Calculated properties

orthorhombic scandium gallium oxide ScGaO3 (Pnma), ε_[001] = +0.75%, uniaxial
functional: DFT-PBE
energy relative to the unstrained cell: 0.403 meV/atom
uniaxial stress, positive in tension: 1.774 GPa

GeBiSbTe4, sheet, -2% biaxial strain in its plane
functional: r2SCAN+rVV10
remark: doubtful: it includes the strain energy of another functional's geometry
energy relative to the unstrained cell: -0.711 meV/atom

rhombohedral ordered Mg0.5Zn0.5O (R3m), under biaxial strain of +1.6% in the (0001) plane, other dimensions fixed
functional: rigid-ion Morse (force field)
energy relative to the unstrained cell: 5.710 meV/atom
mean in-plane stress, positive in tension: 4.641 GPa

hexagonal ordered W0.5Mo0.5STe (P-6m2), biaxially strained by +1.6% in the (0001) plane
functional: DFT (LDA)
energy relative to the unstrained cell: 7.114 meV/atom
mean in-plane stress, positive in tension: 3.346 GPa

Pb2CuTeO6 (I4/m), +2% biaxial strain in the (001) plane, other dimensions held
functional: SevenNet-l3i5 (machine-learned potential)
energy relative to the unstrained cell: 8.598 meV/atom
mean in-plane stress, positive in tension: 4.904 GPa

cubic vanadium cobalt silicide VCoSi (F-43m), ε_[001] = +1%, uniaxial
functional: PET-OMat-S+D3(BJ) (machine-learned potential)
energy relative to the unstrained cell: 0.910 meV/atom
uniaxial stress, positive in tension: 2.368 GPa

tetragonal perovskite strontium stannate, biaxially strained by -3% in the (100) plane
functional: SevenNet-l3i5 (machine-learned potential)
energy relative to the unstrained cell: 22.73 meV/atom
mean in-plane stress, positive in tension: -9.279 GPa

Ga3AlN4 (Cm), +1.5% uniaxial strain along [001]
functional: GFN1-xTB (tight binding)
energy relative to the unstrained cell: 1.281 meV/atom
uniaxial stress, positive in tension: 2.133 GPa

rhombohedral ordered In0.5Ga0.5P0.75As0.25 (R3m), ε_[0001] = +1%, uniaxial
functional: PET-OMat-S (machine-learned potential)
energy relative to the unstrained cell: 0.875 meV/atom
uniaxial stress, positive in tension: 1.129 GPa

wurtzite indium antimonide, strained +1.5% in shear between [1-100] and [11-20]
functional: PBE+D3(BJ)
energy relative to the unstrained cell: 0.410 meV/atom
shear stress: 0.265 GPa

monoclinic TaSbO5 (P2/m), biaxially strained by +0.8% in the (001) plane
functional: DFT-r2SCAN
remark: doubtful: it includes the strain energy of another functional's geometry
energy relative to the unstrained cell: 6.293 meV/atom

rhombohedral Sr2Hg4CdIn intermetallic (R-3m), ε_[1-100] = +1.6%, uniaxial
functional: PET-MAD-S 1.6 (machine-learned potential)
energy relative to the unstrained cell: 0.479 meV/atom
uniaxial stress, positive in tension: 0.324 GPa